Computed values

Calculations on La2Mo2O7 in I41/a with r²SCAN+U yield an altermagnetic (AM) stabilisation energy ΔE = min(E_non-AM) − min(E_AM) of -45.2 meV per magnetic atom.
Calculations on ScFeSi in #62 with DFT (r2SCAN) yield an altermagnetic (AM) stabilisation energy ΔE = min(E_non-AM) − min(E_AM) of -1.1 meV per magnetic atom.
Calculations on V3O5 in C2/c with r²SCAN+U yield an altermagnetic (AM) stabilisation energy ΔE = min(E_non-AM) − min(E_AM) of -15.5 meV per magnetic atom.
With r²SCAN+U, we obtain for Ti3O5 in #36 an altermagnetic (AM) stabilisation energy ΔE = min(E_non-AM) − min(E_AM) of -7.8 meV per magnetic atom.
Calculations on LiMnMoO4F in #15 with DFT (r2SCAN) yield an altermagnetic (AM) stabilisation energy ΔE = min(E_non-AM) − min(E_AM) of -3.8 meV per magnetic atom.
Calculations on CeCuSe2 in #14 with DFT (r2SCAN) yield an altermagnetic (AM) stabilisation energy ΔE = min(E_non-AM) − min(E_AM) of -0.7 meV per magnetic atom.
Calculations on AgVI3 in R3c with r²SCAN+U+rVV10 yield an altermagnetic (AM) stabilisation energy ΔE = min(E_non-AM) − min(E_AM) of -4.3 meV per magnetic atom.
Calculations on Mo2O5 in #2 with r²SCAN+U yield an altermagnetic (AM) stabilisation energy ΔE = min(E_non-AM) − min(E_AM) of -200.8 meV per magnetic atom.
With DFT (r2SCAN), we obtain for SrCoN in #139 an altermagnetic (AM) stabilisation energy ΔE = min(E_non-AM) − min(E_AM) of -122.9 meV per magnetic atom.
Calculations on MoBO3 in #167 with DFT (r2SCAN) yield an altermagnetic (AM) stabilisation energy ΔE = min(E_non-AM) − min(E_AM) of -0.8 meV per magnetic atom.
Calculations on CeMnInCl6 in #102 with r²SCAN+U yield an altermagnetic (AM) stabilisation energy ΔE = min(E_non-AM) − min(E_AM) of -0.6 meV per magnetic atom.
With r²SCAN+U, we obtain for CuO in #142 an altermagnetic (AM) stabilisation energy ΔE = min(E_non-AM) − min(E_AM) of -13.7 meV per magnetic atom.
Calculations on Na2VI4 in #141 with r²SCAN+U+rVV10 yield an altermagnetic (AM) stabilisation energy ΔE = min(E_non-AM) − min(E_AM) of 0.8 meV per magnetic atom, an average altermagnetic spin splitting of 0.032 eV and a maximum altermagnetic splitting ΔE_max of 0.16 eV.
Calculations on Gd2GeO5 in #14 with DFT (r2SCAN) yield an altermagnetic (AM) stabilisation energy ΔE = min(E_non-AM) − min(E_AM) of -0.1 meV per magnetic atom.
With DFT (r2SCAN), we obtain for Nb2MnCoSi2 in #26 an altermagnetic (AM) stabilisation energy ΔE = min(E_non-AM) − min(E_AM) of -15.0 meV per magnetic atom.
With r²SCAN+U, we obtain for SrV2O4 in I41/amd an altermagnetic (AM) stabilisation energy ΔE = min(E_non-AM) − min(E_AM) of -13.9 meV per magnetic atom.